Relaxed structures from a DFT study of interstitial N at the threading edge (a-type) dislocation in GaN (P63mc)

They can include metastable forms and reference structures, such as a clean host or a free molecule. Learned potentials proposed many of the starting structures, and made any amorphous part.

The defect in the dipole's cell (Ga340N341, charge -1), relaxed in r2SCAN with forces of up to 0.16 eV/Å left:
681
Lattice="27.1054 0 -0.0001 1.511 27.6512 -0.0001 0 0 10.3674" pbc="T T T"
Ga 12.82 1.771 0
Ga 26.247 1.757 0
Ga 2.555 1.941 0
Ga 9.426 1.951 0
Ga 4.12 4.738 0.002
Ga 7.867 4.755 0.003
Ga 19.523 7.013 0
Ga 22.716 7.036 -0.001
Ga 16.338 7.074 -0.001
Ga 17.977 9.812 0.003
Ga 21.073 9.78 0.003
Ga 14.913 9.942 0.003
Ga 24.161 9.856 0.003
Ga 27.193 10.044 0.003
Ga 11.897 10.128 0.003
Ga 19.521 12.559 0.003
Ga 22.577 12.581 0.003
Ga 16.495 12.693 0.003
Ga 25.59 12.765 0.002
Ga 13.501 12.893 0.002
Ga 1.445 13.054 0.001
Ga 10.527 13.12 0.003
Ga 4.452 13.262 0.002
Ga 7.515 13.283 0.002
Ga 18.041 15.425 0.002
Ga 24.032 15.468 0.001
Ga 15.071 15.661 0.001
Ga 26.989 15.764 0
Ga 12.075 15.859 0.004
Ga 2.901 15.97 0.003
Ga 9.046 16.011 0.005
Ga 5.971 16.052 0.004
Ga 19.6 18.106 0.001
Ga 16.694 18.417 0
Ga 13.676 18.604 0.003
Ga 1.295 18.683 0.003
Ga 10.613 18.746 0.005
Ga 4.388 18.795 0.004
Ga 7.507 18.815 0.004
Ga 15.465 21.301 0
Ga 26.608 21.349 -0.001
Ga 2.696 21.496 0
Ga 9.106 21.546 0.002
Ga 12.296 21.455 0.001
Ga 5.903 21.562 0.001
Ga 17.482 23.911 0.001
Ga 24.588 23.93 0.001
Ga 10.796 24.236 0
Ga 4.208 24.253 -0.001
Ga 7.506 24.293 0
Ga 15.933 26.667 0
Ga 26.147 26.671 0
Ga 12.547 26.847 0
Ga 2.449 26.852 0
Ga 5.836 27.002 -0.001
Ga 9.173 27 -0.001
N 17.978 9.82 1.949
N 21.077 9.785 1.948
N 24.168 9.863 1.947
N 11.879 10.142 1.948
N 27.209 10.054 1.946
N 3.035 10.374 1.927
N 8.943 10.416 1.928
N 5.988 10.648 1.904
N 19.526 12.571 1.939
N 22.572 12.592 1.938
N 16.503 12.708 1.944
N 25.581 12.778 1.941
N 13.508 12.913 1.947
N 1.437 13.065 1.939
N 10.533 13.132 1.942
N 4.439 13.29 1.933
N 7.527 13.311 1.934
N 21.037 15.312 1.919
N 18.045 15.439 1.935
N 24.024 15.482 1.933
N 15.078 15.682 1.945
N 26.979 15.781 1.941
N 12.084 15.877 1.946
N 2.89 15.987 1.942
N 9.057 16.029 1.944
N 5.971 16.066 1.943
N 19.574 18.132 1.913
N 22.484 18.15 1.91
N 16.678 18.44 1.94
N 25.378 18.498 1.937
N 13.672 18.62 1.946
N 1.297 18.695 1.943
N 4.39 18.801 1.947
N 7.51 18.821 1.948
N 10.616 18.757 1.948
N 18.539 21.155 1.933
N 23.513 21.177 1.93
N 19.521 1.523 1.964
N 16.194 1.582 1.965
N 22.855 1.569 1.964
N 12.816 1.749 1.965
N 26.252 1.73 1.964
N 2.561 1.917 1.967
N 9.42 1.931 1.968
N 5.995 2.095 1.974
N 17.884 4.276 1.961
N 21.163 4.262 1.961
N 24.469 4.335 1.962
N 14.59 4.37 1.962
N 0.729 4.498 1.965
N 11.244 4.537 1.966
N 4.167 4.711 1.973
N 7.818 4.729 1.974
N 19.524 7.011 1.956
N 22.731 7.032 1.956
N 16.326 7.074 1.957
N 25.951 7.146 1.956
N 13.124 7.211 1.958
N 2.091 7.362 1.955
N 9.894 7.413 1.956
N 5.211 7.796 1.954
N 6.78 7.807 1.955
N 14.908 9.954 1.95
N 15.455 21.304 1.954
N 26.615 21.347 1.952
N 2.699 21.489 1.953
N 9.106 21.542 1.955
N 12.294 21.453 1.954
N 5.905 21.556 1.954
N 21.03 23.604 1.975
N 17.489 23.887 1.969
N 24.582 23.902 1.968
N 14.116 24.07 1.96
N 27.975 24.09 1.959
N 4.208 24.232 1.96
N 10.798 24.219 1.961
N 7.507 24.277 1.961
N 19.348 26.446 1.967
N 22.716 26.446 1.967
N 15.931 26.64 1.965
N 26.15 26.64 1.964
N 2.45 26.822 1.963
N 12.546 26.822 1.964
N 5.834 26.977 1.966
N 9.177 26.977 1.966
Ga 19.914 19.972 2.477
Ga 22.139 19.991 2.469
Ga 17.853 0.655 2.588
Ga 21.19 0.653 2.588
Ga 14.471 0.825 2.592
Ga 24.586 0.822 2.592
Ga 0.889 1.006 2.594
Ga 11.084 1.008 2.594
Ga 4.308 1.178 2.591
Ga 7.679 1.179 2.591
Ga 16.221 3.429 2.592
Ga 19.521 3.369 2.592
Ga 22.827 3.415 2.591
Ga 12.884 3.588 2.593
Ga 26.183 3.566 2.593
Ga 2.481 3.755 2.598
Ga 9.5 3.772 2.598
Ga 5.995 3.971 2.598
Ga 17.911 6.119 2.594
Ga 21.134 6.104 2.593
Ga 14.69 6.213 2.593
Ga 24.37 6.175 2.593
Ga 0.525 6.334 2.593
Ga 11.452 6.377 2.593
Ga 3.816 6.533 2.594
Ga 8.176 6.554 2.596
Ga 16.405 8.917 2.597
Ga 19.52 8.851 2.596
Ga 22.647 8.871 2.596
Ga 25.753 8.983 2.597
Ga 13.327 9.055 2.598
Ga 1.698 9.187 2.599
Ga 10.293 9.245 2.599
Ga 4.61 9.552 2.593
Ga 7.378 9.569 2.593
Ga 21.057 11.617 2.595
Ga 17.982 11.655 2.596
Ga 24.128 11.698 2.595
Ga 14.947 11.799 2.597
Ga 27.149 11.898 2.595
Ga 11.947 11.995 2.595
Ga 3.007 12.196 2.595
Ga 8.974 12.238 2.595
Ga 5.988 12.404 2.595
Ga 19.515 14.393 2.591
Ga 22.571 14.414 2.59
Ga 16.5 14.545 2.593
Ga 25.581 14.614 2.592
Ga 13.523 14.763 2.594
Ga 1.439 14.897 2.593
Ga 10.528 14.965 2.595
Ga 4.448 15.095 2.597
Ga 7.507 15.116 2.597
Ga 21.036 17.117 2.577
Ga 18.06 17.266 2.587
Ga 24.01 17.309 2.585
Ga 15.122 17.531 2.592
Ga 26.945 17.619 2.591
Ga 12.108 17.716 2.594
Ga 2.868 17.811 2.595
Ga 5.955 17.888 2.595
Ga 9.05 17.853 2.596
Ga 16.952 20.263 2.597
Ga 25.111 20.314 2.596
Ga 1.14 20.519 2.591
Ga 13.834 20.453 2.591
Ga 4.318 20.629 2.592
Ga 10.68 20.588 2.592
Ga 7.503 20.651 2.593
Ga 19.148 22.898 2.586
Ga 22.916 22.918 2.585
Ga 15.746 23.123 2.584
Ga 26.334 23.16 2.584
Ga 2.573 23.317 2.588
Ga 12.421 23.284 2.588
Ga 5.868 23.389 2.59
Ga 9.14 23.377 2.59
Ga 21.031 25.509 2.571
Ga 17.593 25.714 2.591
Ga 24.478 25.726 2.59
Ga 14.199 25.9 2.591
Ga 27.892 25.917 2.591
Ga 4.171 26.07 2.591
Ga 7.505 26.118 2.591
Ga 10.832 26.059 2.591
N 17.914 6.124 4.547
N 21.127 6.111 4.547
N 14.713 6.214 4.546
N 24.346 6.181 4.546
N 0.445 6.326 4.543
N 11.536 6.365 4.544
N 3.56 6.493 4.524
N 8.438 6.512 4.524
N 19.517 8.843 4.541
N 16.406 8.905 4.541
N 22.642 8.864 4.54
N 13.343 9.04 4.54
N 25.739 8.97 4.538
N 1.66 9.168 4.534
N 10.334 9.222 4.536
N 4.539 9.538 4.505
N 7.454 9.554 4.506
N 17.97 11.634 4.535
N 21.056 11.599 4.534
N 24.138 11.677 4.534
N 14.94 11.781 4.538
N 27.157 11.881 4.535
N 11.943 11.974 4.539
N 3.004 12.19 4.526
N 8.979 12.231 4.527
N 5.99 12.368 4.515
N 19.501 14.355 4.523
N 22.587 14.376 4.522
N 16.493 14.528 4.532
N 25.591 14.599 4.53
N 13.514 14.742 4.539
N 1.447 14.885 4.533
N 10.521 14.953 4.536
N 4.455 15.078 4.531
N 7.5 15.099 4.532
N 21.038 17.02 4.494
N 18.083 17.252 4.516
N 23.992 17.295 4.514
N 15.139 17.514 4.537
N 26.93 17.608 4.534
N 12.112 17.703 4.541
N 2.864 17.801 4.537
N 9.046 17.843 4.54
N 5.952 17.88 4.539
N 17.111 20.25 4.55
N 24.957 20.304 4.547
N 13.884 20.447 4.548
N 28.198 20.518 4.546
N 4.304 20.631 4.546
N 10.692 20.587 4.547
N 7.502 20.652 4.546
N 17.847 0.687 4.557
N 21.195 0.688 4.557
N 14.47 0.851 4.556
N 24.586 0.853 4.556
N 0.888 1.035 4.558
N 11.083 1.033 4.558
N 4.313 1.211 4.562
N 7.674 1.21 4.562
N 16.22 3.449 4.554
N 19.52 3.389 4.553
N 22.827 3.437 4.553
N 12.89 3.604 4.554
N 26.176 3.587 4.554
N 2.469 3.77 4.561
N 9.513 3.784 4.562
N 5.995 4.032 4.574
N 20.249 19.865 4.567
N 21.811 19.876 4.565
N 19.194 22.938 4.561
N 22.873 22.959 4.559
N 15.765 23.132 4.552
N 26.315 23.174 4.551
N 2.567 23.333 4.551
N 12.427 23.295 4.552
N 5.866 23.403 4.551
N 9.14 23.388 4.551
N 21.032 25.563 4.557
N 17.597 25.74 4.558
N 24.474 25.756 4.558
N 14.2 25.923 4.555
N 27.89 25.944 4.555
N 4.174 26.097 4.556
N 7.505 26.139 4.555
N 10.829 26.082 4.556
Ga 4.884 7.714 5.089
Ga 7.11 7.729 5.09
Ga 19.521 1.542 5.181
Ga 16.193 1.603 5.182
Ga 22.856 1.594 5.182
Ga 12.821 1.768 5.183
Ga 26.246 1.754 5.183
Ga 2.554 1.939 5.184
Ga 9.427 1.949 5.184
Ga 5.995 2.126 5.181
Ga 17.884 4.287 5.182
Ga 21.161 4.275 5.182
Ga 14.597 4.381 5.181
Ga 24.461 4.351 5.181
Ga 0.707 4.51 5.179
Ga 11.266 4.545 5.179
Ga 4.12 4.737 5.186
Ga 7.868 4.754 5.186
Ga 19.523 7.013 5.184
Ga 22.717 7.036 5.183
Ga 16.337 7.074 5.183
Ga 25.906 7.147 5.181
Ga 13.171 7.208 5.181
Ga 1.943 7.353 5.182
Ga 10.045 7.4 5.182
Ga 17.976 9.811 5.187
Ga 21.073 9.778 5.187
Ga 14.913 9.944 5.186
Ga 24.163 9.855 5.187
Ga 27.192 10.046 5.186
Ga 11.898 10.129 5.187
Ga 3.011 10.374 5.182
Ga 8.97 10.414 5.182
Ga 5.99 10.573 5.171
Ga 19.52 12.553 5.187
Ga 22.578 12.575 5.187
Ga 16.498 12.698 5.186
Ga 25.586 12.77 5.185
Ga 13.503 12.896 5.186
Ga 1.443 13.057 5.185
Ga 10.528 13.122 5.186
Ga 4.452 13.264 5.185
Ga 7.515 13.284 5.186
Ga 21.038 15.271 5.187
Ga 18.054 15.433 5.182
Ga 24.018 15.477 5.181
Ga 15.078 15.666 5.186
Ga 26.981 15.769 5.185
Ga 12.079 15.862 5.188
Ga 2.897 15.972 5.187
Ga 9.047 16.012 5.189
Ga 5.97 16.053 5.188
Ga 19.651 18.107 5.186
Ga 22.413 18.124 5.185
Ga 16.729 18.418 5.188
Ga 25.332 18.479 5.187
Ga 13.695 18.605 5.188
Ga 1.276 18.683 5.187
Ga 10.62 18.746 5.189
Ga 4.381 18.795 5.188
Ga 7.507 18.815 5.188
Ga 18.848 21.109 5.188
Ga 23.211 21.132 5.184
Ga 15.558 21.29 5.178
Ga 26.516 21.337 5.177
Ga 2.665 21.492 5.182
Ga 9.113 21.544 5.185
Ga 12.327 21.45 5.183
Ga 5.896 21.56 5.184
Ga 21.031 23.682 5.191
Ga 17.517 23.891 5.184
Ga 24.554 23.91 5.183
Ga 14.134 24.079 5.182
Ga 27.957 24.104 5.182
Ga 4.202 24.248 5.183
Ga 10.803 24.231 5.183
Ga 7.506 24.29 5.183
Ga 19.349 26.476 5.181
Ga 22.716 26.478 5.181
Ga 15.939 26.659 5.184
Ga 26.141 26.664 5.184
Ga 2.445 26.846 5.184
Ga 12.551 26.842 5.184
Ga 5.835 26.999 5.183
Ga 9.174 26.997 5.183
N 19.521 1.522 7.147
N 16.195 1.581 7.149
N 22.855 1.569 7.149
N 12.816 1.749 7.148
N 26.252 1.73 7.148
N 17.884 4.275 7.145
N 21.163 4.262 7.144
N 24.469 4.334 7.146
N 14.59 4.369 7.146
N 0.729 4.498 7.148
N 11.244 4.537 7.149
N 19.524 7.01 7.139
N 22.731 7.032 7.139
N 16.325 7.074 7.14
N 25.952 7.145 7.14
N 13.123 7.211 7.142
N 2.091 7.361 7.138
N 9.894 7.412 7.139
N 5.211 7.796 7.138
N 6.78 7.806 7.138
N 17.978 9.819 7.132
N 21.077 9.784 7.131
N 24.168 9.862 7.131
N 14.907 9.953 7.134
N 11.879 10.142 7.132
N 27.209 10.053 7.129
N 3.035 10.374 7.111
N 8.943 10.416 7.111
N 5.989 10.648 7.088
N 19.526 12.568 7.123
N 22.572 12.589 7.122
N 16.502 12.705 7.127
N 25.583 12.776 7.124
N 13.508 12.912 7.131
N 1.437 13.064 7.123
N 10.533 13.132 7.125
N 4.439 13.29 7.116
N 7.527 13.311 7.117
N 21.037 15.305 7.11
N 18.043 15.431 7.114
N 24.027 15.474 7.112
N 15.077 15.682 7.129
N 26.98 15.78 7.125
N 12.084 15.877 7.129
N 2.89 15.987 7.125
N 9.057 16.029 7.127
N 5.972 16.066 7.126
N 19.568 18.114 7.096
N 22.493 18.13 7.094
N 16.678 18.436 7.122
N 25.379 18.494 7.12
N 13.672 18.62 7.129
N 1.298 18.694 7.127
N 4.39 18.801 7.13
N 7.51 18.821 7.132
N 10.616 18.757 7.131
N 18.566 21.144 7.107
N 23.489 21.167 7.104
N 15.457 21.307 7.122
N 26.614 21.35 7.12
N 2.699 21.49 7.132
N 9.107 21.542 7.136
N 12.295 21.453 7.133
N 5.905 21.556 7.136
N 17.486 23.883 7.145
N 24.584 23.899 7.144
N 14.116 24.07 7.142
N 27.976 24.089 7.141
N 4.208 24.232 7.143
N 10.798 24.219 7.143
N 7.507 24.277 7.144
N 15.93 26.639 7.148
N 26.15 26.639 7.147
N 2.451 26.822 7.146
N 12.546 26.822 7.147
N 5.834 26.977 7.149
N 9.177 26.977 7.15
N 2.561 1.917 7.151
N 9.42 1.931 7.151
N 5.995 2.094 7.158
N 4.167 4.711 7.157
N 7.818 4.729 7.158
N 21.031 23.614 7.17
N 19.349 26.445 7.154
N 22.715 26.445 7.154
Ga 19.905 19.943 7.715
Ga 22.155 19.958 7.711
Ga 17.853 0.653 7.776
Ga 21.19 0.652 7.776
Ga 14.471 0.824 7.776
Ga 24.586 0.822 7.776
Ga 0.889 1.006 7.777
Ga 11.083 1.008 7.777
Ga 4.308 1.178 7.775
Ga 7.679 1.179 7.775
Ga 16.221 3.429 7.776
Ga 19.521 3.369 7.776
Ga 22.827 3.414 7.776
Ga 12.884 3.588 7.777
Ga 26.183 3.566 7.777
Ga 2.481 3.755 7.781
Ga 9.5 3.772 7.781
Ga 5.995 3.971 7.782
Ga 17.911 6.118 7.778
Ga 21.134 6.103 7.777
Ga 14.69 6.213 7.777
Ga 24.37 6.175 7.777
Ga 0.525 6.333 7.776
Ga 11.452 6.377 7.776
Ga 3.816 6.533 7.778
Ga 8.176 6.554 7.779
Ga 19.52 8.85 7.78
Ga 16.405 8.916 7.781
Ga 22.648 8.871 7.78
Ga 25.754 8.982 7.781
Ga 13.326 9.055 7.781
Ga 1.698 9.187 7.783
Ga 10.293 9.245 7.783
Ga 4.61 9.552 7.777
Ga 7.378 9.568 7.776
Ga 21.057 11.616 7.779
Ga 17.981 11.653 7.78
Ga 24.129 11.696 7.779
Ga 14.947 11.798 7.78
Ga 27.15 11.896 7.778
Ga 11.947 11.994 7.779
Ga 3.007 12.195 7.778
Ga 8.973 12.238 7.779
Ga 5.988 12.404 7.779
Ga 19.512 14.389 7.776
Ga 22.574 14.41 7.776
Ga 16.499 14.541 7.776
Ga 25.583 14.609 7.775
Ga 13.522 14.763 7.778
Ga 1.44 14.896 7.777
Ga 10.528 14.965 7.779
Ga 4.448 15.095 7.78
Ga 7.507 15.116 7.781
Ga 21.036 17.111 7.763
Ga 18.054 17.255 7.771
Ga 24.018 17.296 7.77
Ga 15.121 17.531 7.777
Ga 26.947 17.618 7.776
Ga 12.107 17.716 7.778
Ga 2.869 17.811 7.778
Ga 5.955 17.888 7.779
Ga 9.049 17.853 7.779
Ga 16.947 20.265 7.759
Ga 25.117 20.316 7.757
Ga 1.141 20.521 7.767
Ga 13.834 20.455 7.767
Ga 4.319 20.63 7.773
Ga 10.68 20.589 7.773
Ga 7.504 20.651 7.775
Ga 19.127 22.895 7.787
Ga 22.936 22.914 7.785
Ga 15.74 23.121 7.768
Ga 26.339 23.159 7.767
Ga 2.575 23.317 7.77
Ga 12.42 23.284 7.77
Ga 5.868 23.389 7.773
Ga 9.14 23.377 7.773
Ga 21.031 25.507 7.787
Ga 17.591 25.712 7.773
Ga 24.48 25.724 7.773
Ga 14.198 25.9 7.773
Ga 27.893 25.917 7.773
Ga 4.172 26.07 7.774
Ga 7.505 26.118 7.774
Ga 10.832 26.059 7.774
N 17.85 0.673 9.743
N 21.192 0.674 9.743
N 14.467 0.856 9.739
N 24.589 0.859 9.739
N 0.89 1.039 9.741
N 11.082 1.037 9.741
N 4.314 1.214 9.746
N 7.674 1.213 9.746
N 16.222 3.445 9.738
N 19.52 3.385 9.738
N 22.825 3.434 9.737
N 12.89 3.606 9.738
N 26.176 3.589 9.737
N 2.469 3.772 9.745
N 9.513 3.785 9.746
N 17.915 6.122 9.731
N 21.127 6.11 9.731
N 14.714 6.213 9.73
N 24.345 6.18 9.73
N 0.445 6.326 9.726
N 11.536 6.365 9.727
N 3.56 6.493 9.707
N 8.438 6.512 9.708
N 19.517 8.843 9.725
N 16.407 8.905 9.725
N 22.641 8.864 9.724
N 13.343 9.038 9.724
N 25.738 8.97 9.722
N 1.661 9.166 9.718
N 10.334 9.221 9.72
N 4.539 9.537 9.688
N 7.453 9.553 9.689
N 17.972 11.636 9.72
N 21.056 11.601 9.718
N 24.136 11.678 9.718
N 14.937 11.777 9.722
N 27.159 11.877 9.719
N 11.941 11.972 9.723
N 3.006 12.188 9.71
N 8.979 12.229 9.711
N 5.99 12.367 9.699
N 19.502 14.365 9.709
N 22.586 14.386 9.708
N 16.484 14.519 9.716
N 25.601 14.589 9.713
N 13.508 14.738 9.722
N 1.454 14.88 9.716
N 10.518 14.95 9.72
N 4.458 15.076 9.714
N 7.5 15.097 9.715
N 21.038 17.065 9.685
N 18.044 17.233 9.699
N 24.033 17.275 9.697
N 15.113 17.506 9.721
N 26.957 17.599 9.717
N 12.099 17.699 9.724
N 2.877 17.797 9.72
N 9.042 17.841 9.723
N 5.955 17.878 9.722
N 19.849 19.902 9.714
N 22.221 19.915 9.709
N 16.936 20.25 9.711
N 25.132 20.306 9.708
N 13.825 20.447 9.726
N 1.15 20.518 9.724
N 4.321 20.631 9.728
N 10.674 20.586 9.729
N 7.501 20.652 9.729
N 19.096 22.937 9.746
N 22.969 22.957 9.744
N 15.729 23.14 9.738
N 26.351 23.182 9.737
N 2.58 23.337 9.735
N 12.413 23.299 9.736
N 5.869 23.405 9.734
N 9.136 23.39 9.735
N 17.583 25.752 9.739
N 24.488 25.768 9.738
N 14.192 25.931 9.738
N 27.898 25.953 9.738
N 4.177 26.101 9.739
N 7.505 26.142 9.739
N 10.825 26.086 9.74
N 5.995 4.033 9.758
N 21.032 25.499 9.758
N 21.032 20.562 10.227
Ga 4.884 7.713 10.273
Ga 7.111 7.729 10.274
Ga 19.521 1.534 10.365
Ga 16.196 1.597 10.365
Ga 22.853 1.588 10.365
Ga 5.995 2.127 10.365
Ga 17.885 4.285 10.366
Ga 21.16 4.273 10.366
Ga 24.459 4.349 10.365
Ga 14.598 4.38 10.364
Ga 0.707 4.511 10.363
Ga 11.265 4.545 10.363
Ga 25.905 7.146 10.365
Ga 13.171 7.207 10.365
Ga 1.943 7.352 10.366
Ga 10.044 7.4 10.366
Ga 3.012 10.373 10.366
Ga 8.969 10.413 10.366
Ga 5.99 10.572 10.355
Ga 21.038 15.295 10.365
Ga 22.465 18.123 10.366
Ga 25.367 18.478 10.366
Ga 18.573 21.14 10.36
Ga 23.486 21.165 10.357
Ga 21.031 23.514 10.359
Ga 14.116 24.09 10.366
Ga 27.975 24.115 10.366
Ga 19.357 26.449 10.361
Ga 22.707 26.452 10.361
